Calculated properties

Task: estimate the LDA result for C54 TiGe2 (Fddd) (-0.5% biaxial strain in the (001) plane).
Answer: density of states within about 0.2 eV of the Fermi level 0.348 states/eV per atom, energy relative to the unstrained cell 0.681 meV/atom and mean in-plane stress, positive in tension -1.293 GPa

Q: What does r2SCAN give for sodium silver aluminum fluoride (NaAg$_{2}$AlF$_{6}$) (R-3) (remark: without LO-TO splitting)?
A: The highest zone-center phonon frequency is 580 cm⁻¹.